First-principles data

We ran r²SCAN+U on the (1 0 1) facet of Fe3CrV4O16 in P2/m, monoclinic (on: cation) and found that its CO adsorption energy at a metal or metalloid cation site is -0.84 eV, its H2O adsorption energy at a metal or metalloid cation site is -1.47 eV and its E_ads(CO) − E_ads(H2O) on a metal or metalloid ion is 0.63 eV.
We ran r²SCAN+rVV10 on the (0 1 0) facet of LuMoO4 in C2/c, monoclinic and found that its CO adsorption energy at a metal or metalloid cation site is -0.52 eV.
We ran r²SCAN on the (10-10) facet of LiNbO3-type LiTaO3 and found that its CO adsorption energy at a metal or metalloid cation site is -0.52 eV.
We ran r²SCAN+U on the (011) surface of Mn2O(BO3) in P21/c (on: cation) and found that its CO adsorption energy at a metal or metalloid cation site is -0.39 eV.
When the (1 0 0) facet of V3O7 in C2/c, monoclinic is calculated with r²SCAN+U, the CO adsorption energy at a metal or metalloid cation site is -0.50 eV.
We ran r²SCAN+U on the (11-20) facet of Mg3MoO6 in R3, rhombohedral and found that its CO adsorption energy at a metal or metalloid cation site is -0.38 eV.
When the (1 0 -1) facet of Li3CoMn2O6 in C2, monoclinic (on: cation) is calculated with r²SCAN+U, the CO adsorption energy at a metal or metalloid cation site is -0.44 eV, the H2O adsorption energy at a metal or metalloid cation site is -0.55 eV and the E_ads(CO) − E_ads(H2O) on a metal or metalloid ion is 0.10 eV.
We ran r²SCAN+U on the (0 1 0) facet of BaGd2NiO5 in Immm, orthorhombic and found that its CO adsorption energy at a metal or metalloid cation site is -0.32 eV.
When the (0 0 1) facet of orthorhombic SrZrO3 in Pnma, orthorhombic is calculated with r²SCAN, the CO adsorption energy at a metal or metalloid cation site is -0.43 eV.
When the (1 0 0) facet of gamma-LiFeO2 (on: cation) is calculated with r²SCAN+U, the CO adsorption energy at a metal or metalloid cation site is -0.16 eV, the H2O adsorption energy at a metal or metalloid cation site is -0.54 eV and the E_ads(CO) − E_ads(H2O) on a metal or metalloid ion is 0.38 eV.
We ran r²SCAN+U on the (0 1 0) facet of La18Ni12O41 in Cm, monoclinic and found that its CO adsorption energy at a metal or metalloid cation site is -0.30 eV.
When the (1 1 0) facet of ZrTi2O6 in Pbcn, orthorhombic (on: cation) is calculated with r²SCAN, the CO adsorption energy at a metal or metalloid cation site is -0.60 eV.
We ran r²SCAN+U on the (1 1 1) facet of V2O3 in Ibca, orthorhombic and found that its CO adsorption energy at a metal or metalloid cation site is -0.73 eV.
We ran r²SCAN on the (010) surface of Ca2NiWO6 in P21/c and found that its CO adsorption energy at a metal or metalloid cation site is -0.61 eV.
We ran r²SCAN+U on the (010) surface of HfVO4 in P2/c (on: cation) and found that its CO adsorption energy at a metal or metalloid cation site is -0.38 eV, its H2O adsorption energy at a metal or metalloid cation site is -1.10 eV and its E_ads(CO) − E_ads(H2O) on a metal or metalloid ion is 0.73 eV.